gas-phase reaction AlEt3(PMe3) → AlEt3 + PMe3 by a collision-limit estimate on ωB97M-V//PBE0-D3(BJ) (remark: not checked against measurements) => log10 k_∞ (s⁻¹), upper bound, 200 °C 8.7, log10 k_∞ (s⁻¹), upper bound, 300 °C 10.4, log10 k_∞ (s⁻¹), upper bound, 400 °C 11.7
gas-phase reaction Hf(NMe2)3(SH) → Hf(NMe2)3 + SH by a collision-limit estimate on ωB97M-V//PBE0-D3(BJ) (remark: not checked against measurements) => log10 k_∞ (s⁻¹), upper bound, 200 °C -29.7, log10 k_∞ (s⁻¹), upper bound, 300 °C -21.5, log10 k_∞ (s⁻¹), upper bound, 400 °C -15.7
gas-phase reaction ZnMe(SH) → ZnMe + SH by a collision-limit estimate on PBE0-D3(BJ) (remark: not checked against measurements) => log10 k_∞ (s⁻¹), upper bound, 200 °C -22.8, log10 k_∞ (s⁻¹), upper bound, 300 °C -15.9, log10 k_∞ (s⁻¹), upper bound, 400 °C -11.1
gas-phase reaction AlBr3 → AlBr2 + Br by a collision-limit estimate on r2SCAN-D4//PBE0-D3(BJ) (remark: not checked against measurements) => log10 k_∞ (s⁻¹), upper bound, 200 °C -26.9, log10 k_∞ (s⁻¹), upper bound, 300 °C -19.2, log10 k_∞ (s⁻¹), upper bound, 400 °C -13.8
the gas-phase reaction Mg(OAc)2 → Mg(OAc) + OAc by a collision-limit estimate on PBE0-D3(BJ) (remark: not checked against measurements) => log10 k_∞ (s⁻¹), upper bound, 200 °C -36.0, log10 k_∞ (s⁻¹), upper bound, 300 °C -26.1, log10 k_∞ (s⁻¹), upper bound, 400 °C -19.1
the gas-phase reaction WCl5(OMe2) → WCl5 + Me2O by a collision-limit estimate on ωB97M-V//PBE0-D3(BJ) (remark: not checked against measurements; spin-orbit coupling is treated only roughly) => log10 k_∞ (s⁻¹), upper bound, 200 °C 9.3, log10 k_∞ (s⁻¹), upper bound, 300 °C 10.7, log10 k_∞ (s⁻¹), upper bound, 400 °C 11.7
the gas-phase reaction ZnMe(O2CH) → ZnMe + O2CH by a collision-limit estimate on PBE0-D3(BJ) (remark: not checked against measurements) => log10 k_∞ (s⁻¹), upper bound, 200 °C -28.3, log10 k_∞ (s⁻¹), upper bound, 300 °C -20.1, log10 k_∞ (s⁻¹), upper bound, 400 °C -14.4
gas-phase reaction SnH2(NH2Me) → SnH2 + MeNH2 by a collision-limit estimate on PBE0-D3(BJ) (remark: not checked against measurements) => log10 k_∞ (s⁻¹), upper bound, 200 °C 6.1, log10 k_∞ (s⁻¹), upper bound, 300 °C 8.0, log10 k_∞ (s⁻¹), upper bound, 400 °C 9.3
the gas-phase reaction AsF3 → AsF2 + F by a collision-limit estimate on r2SCAN-D4//PBE0-D3(BJ) (remark: not checked against measurements) => log10 k_∞ (s⁻¹), upper bound, 200 °C -35.8, log10 k_∞ (s⁻¹), upper bound, 300 °C -26.5, log10 k_∞ (s⁻¹), upper bound, 400 °C -20.0
gas-phase reaction NbCl2 → NbCl + Cl by a collision-limit estimate on ωB97M-V//PBE0-D3(BJ) (remark: not checked against measurements) => log10 k_∞ (s⁻¹), upper bound, 200 °C -37.9, log10 k_∞ (s⁻¹), upper bound, 300 °C -28.4, log10 k_∞ (s⁻¹), upper bound, 400 °C -21.8
the gas-phase reaction [Zr(OH)4]2 → 2 Zr(OH)4 by a collision-limit estimate on ωB97M-V//PBE0-D3(BJ) (remark: not checked against measurements) => log10 k_∞ (s⁻¹), upper bound, 200 °C 6.9, log10 k_∞ (s⁻¹), upper bound, 300 °C 9.5, log10 k_∞ (s⁻¹), upper bound, 400 °C 11.3
gas-phase reaction NbO(NH2)3 → NbO(NH2)2 + NH2 by a collision-limit estimate on r2SCAN-D4//PBE0-D3(BJ) (remark: not checked against measurements) => log10 k_∞ (s⁻¹), upper bound, 200 °C -23.9, log10 k_∞ (s⁻¹), upper bound, 300 °C -16.7, log10 k_∞ (s⁻¹), upper bound, 400 °C -11.6
gas-phase reaction Pb(NMe2)2 → Pb(NMe2) + NMe2 by a collision-limit estimate on ωB97M-V//PBE0-D3(BJ) (remark: not checked against measurements) => log10 k_∞ (s⁻¹), upper bound, 200 °C -1.5, log10 k_∞ (s⁻¹), upper bound, 300 °C 2.1, log10 k_∞ (s⁻¹), upper bound, 400 °C 4.6
gas-phase reaction YFCl2 → YCl2 + F by a collision-limit estimate on ωB97M-V//PBE0-D3(BJ) (remark: not checked against measurements) => log10 k_∞ (s⁻¹), upper bound, 200 °C -56.6, log10 k_∞ (s⁻¹), upper bound, 300 °C -43.8, log10 k_∞ (s⁻¹), upper bound, 400 °C -34.8
gas-phase reaction Zn(triaz)2 → Zn(triaz) + triaz, triaz: 1,3-diisopropyltriazenido by a collision-limit estimate on ωB97M(2)//PBE0-D3(BJ) (remark: not checked against measurements) => log10 k_∞ (s⁻¹), upper bound, 200 °C -19.5, log10 k_∞ (s⁻¹), upper bound, 300 °C -12.3, log10 k_∞ (s⁻¹), upper bound, 400 °C -7.2
the gas-phase reaction Mg(iPrCp)2 → Mg(iPrCp) + iPrCp by a collision-limit estimate on CCSD(T)//PBE0-D3(BJ) (remark: not checked against measurements) => log10 k_∞ (s⁻¹), upper bound, 200 °C -16.2, log10 k_∞ (s⁻¹), upper bound, 300 °C -9.6, log10 k_∞ (s⁻¹), upper bound, 400 °C -5.0
gas-phase reaction Y(NCO)3 → Y(NCO)2 + NCO by a collision-limit estimate on ωB97M-V//PBE0-D3(BJ) (remark: not checked against measurements) => log10 k_∞ (s⁻¹), upper bound, 200 °C -38.1, log10 k_∞ (s⁻¹), upper bound, 300 °C -28.2, log10 k_∞ (s⁻¹), upper bound, 400 °C -21.2
the gas-phase reaction SnH3(NMe2) → SnH3 + NMe2 by a collision-limit estimate on ωB97M-V//PBE0-D3(BJ) (remark: not checked against measurements) => log10 k_∞ (s⁻¹), upper bound, 200 °C -8.8, log10 k_∞ (s⁻¹), upper bound, 300 °C -4.1, log10 k_∞ (s⁻¹), upper bound, 400 °C -0.8
gas-phase reaction SnMe3(CH2tBu) → SnMe3 + CH2tBu by a collision-limit estimate on ωB97M-V//PBE0-D3(BJ) (remark: not checked against measurements) => log10 k_∞ (s⁻¹), upper bound, 200 °C -11.3, log10 k_∞ (s⁻¹), upper bound, 300 °C -5.9, log10 k_∞ (s⁻¹), upper bound, 400 °C -2.0
the gas-phase reaction Cu(hfac)2(thf) → Cu(hfac)2 + THF, hfac: hexafluoroacetylacetonato, thf: tetrahydrofuran by a collision-limit estimate on PBE0-D3(BJ) (remark: not checked against measurements; at the collision or kT/h limit) => log10 k_∞ (s⁻¹), upper bound, 300 °C 13.1
gas-phase reaction [Li(NMe2)]2 → 2 Li(NMe2) by a collision-limit estimate on ωB97M-V//PBE0-D3(BJ) (remark: not checked against measurements) => log10 k_∞ (s⁻¹), upper bound, 200 °C -6.8, log10 k_∞ (s⁻¹), upper bound, 300 °C -2.3, log10 k_∞ (s⁻¹), upper bound, 400 °C 0.8
gas-phase reaction Mo(SiMe3)F5 → MoF5 + SiMe3 by a collision-limit estimate on ωB97M-V//PBE0-D3(BJ) (remark: not checked against measurements) => log10 k_∞ (s⁻¹), upper bound, 200 °C 3.2, log10 k_∞ (s⁻¹), upper bound, 300 °C 6.0, log10 k_∞ (s⁻¹), upper bound, 400 °C 8.0
gas-phase reaction NiF → Ni + F by a collision-limit estimate on CCSD(T)//PBE0-D3(BJ) (remark: not checked against measurements; a ground state's spin is unsure; a large T1 diagnostic; the program warned about an electronic state) => log10 k_∞ (s⁻¹), upper bound, 200 °C -27.8, log10 k_∞ (s⁻¹), upper bound, 300 °C -20.3, log10 k_∞ (s⁻¹), upper bound, 400 °C -15.0
gas-phase reaction Co(CF3)(CO)4 → Co(CO)4 + CF3 by a collision-limit estimate on r2SCAN-D4//PBE0-D3(BJ) (remark: not checked against measurements) => log10 k_∞ (s⁻¹), upper bound, 200 °C -2.1, log10 k_∞ (s⁻¹), upper bound, 300 °C 1.8, log10 k_∞ (s⁻¹), upper bound, 400 °C 4.5
gas-phase reaction Fe(CO)4(CNMe) → Fe(CO)4 + CNMe, CNMe: methyl isocyanide by a collision-limit estimate on ωB97M-V//PBE0-D3(BJ) (remark: not checked against measurements; unsure, as CCSD(T) disagrees; a ground state's spin is unsure) => log10 k_∞ (s⁻¹), upper bound, 200 °C 1.7, log10 k_∞ (s⁻¹), upper bound, 300 °C 4.7, log10 k_∞ (s⁻¹), upper bound, 400 °C 6.9
the gas-phase reaction ZrEt(OMe)3 → Zr(OMe)3 + Et by a collision-limit estimate on ωB97M(2)//PBE0-D3(BJ) (remark: not checked against measurements) => log10 k_∞ (s⁻¹), upper bound, 200 °C -10.3, log10 k_∞ (s⁻¹), upper bound, 300 °C -5.0, log10 k_∞ (s⁻¹), upper bound, 400 °C -1.3
gas-phase reaction GeH3(NHMe) → GeH3 + NHMe by a collision-limit estimate on ωB97M(2)//PBE0-D3(BJ) (remark: not checked against measurements) => log10 k_∞ (s⁻¹), upper bound, 200 °C -17.8, log10 k_∞ (s⁻¹), upper bound, 300 °C -11.5, log10 k_∞ (s⁻¹), upper bound, 400 °C -7.1
gas-phase reaction RhCl(PF3)2 → RhCl(PF3) + PF3 by a collision-limit estimate on ωB97M-V//PBE0-D3(BJ) (remark: not checked against measurements; unsure, as CCSD(T) disagrees; spin-orbit coupling is treated only roughly; a ground state's spin is unsure) => log10 k_∞ (s⁻¹), upper bound, 200 °C -1.0, log10 k_∞ (s⁻¹), upper bound, 300 °C 2.6, log10 k_∞ (s⁻¹), upper bound, 400 °C 5.0
the gas-phase reaction PbI2 → PbI + I by a collision-limit estimate on CCSD(T)//PBE0-D3(BJ) (remark: not checked against measurements; spin-orbit coupling is treated only roughly) => log10 k_∞ (s⁻¹), upper bound, 200 °C -8.1, log10 k_∞ (s⁻¹), upper bound, 300 °C -4.0, log10 k_∞ (s⁻¹), upper bound, 400 °C -1.1
gas-phase reaction ZrCl3(dmp) → ZrCl3 + dmp, dmp: 3-dimethylaminopropyl by a collision-limit estimate on ωB97M-V//PBE0-D3(BJ) (remark: not checked against measurements) => log10 k_∞ (s⁻¹), upper bound, 200 °C -19.6, log10 k_∞ (s⁻¹), upper bound, 300 °C -12.6, log10 k_∞ (s⁻¹), upper bound, 400 °C -7.6
gas-phase reaction MoF3Cl2 → MoF2Cl2 + F by a collision-limit estimate on ωB97M-V//PBE0-D3(BJ) (remark: not checked against measurements) => log10 k_∞ (s⁻¹), upper bound, 200 °C -21.2, log10 k_∞ (s⁻¹), upper bound, 300 °C -14.5, log10 k_∞ (s⁻¹), upper bound, 400 °C -9.8
gas-phase reaction AlCl2 → AlCl + Cl by a collision-limit estimate on PBE0-D3(BJ) (remark: not checked against measurements) => log10 k_∞ (s⁻¹), upper bound, 200 °C -18.3, log10 k_∞ (s⁻¹), upper bound, 300 °C -12.4, log10 k_∞ (s⁻¹), upper bound, 400 °C -8.3